DFT results

| Formula | Case | Method | Remark | Optical (conductivity) effective mass of holes in the c direction (undoped host, RBA, same carrier density) [mₑ] | Rigid-band in-plane (⊥ c) optical effective mass of the undoped host at the same hole density [mₑ] |
|---|---|---|---|---|---|
| 2H-MoS2 (space group P63/mmc) with V replacing 3.12% of the Mo atoms (5.8×10²⁰ cm⁻³) | layered bulk crystal, periodic neutral dopants, pristine r2SCAN+rVV10 cell, no SOC | HSE06 on r²SCAN+rVV10 geometries | this method missed its lab check | 1.02 | 0.711 |